Computed values

Formula & System & Method & Remark & Energy of segregation from the same kind of site in bulk TiSi$_{2}$ to the most stable site (negative if bound) [eV] \\
\hline
B in place of Si at the (113) twin boundary in C54-phase TiSi$_{2}$ & 1.4 solute atoms per nm², axes named a < b < c & RPBE & not checked against measurements & -1.58 \\